DFT results

With r²SCAN+rVV10, we obtain for a polar o-phase (Pca21) HfO₂ (110) film with 8 layers of metal ions and vacuum on both sides (polar axis c, at +1.5% biaxial strain, bare) (remark: not checked against measurements) a mean cation q_Bader (cation layer 1 from the surface, two-face average) of 2.58 e, a mean cation q_Bader (cation layer 2 from the surface, two-face average) of 2.66 e, a mean cation q_Bader (cation layer 3 from the surface, two-face average) of 2.66 e and a mean cation q_Bader (cation layer 4 from the surface, two-face average) of 2.67 e.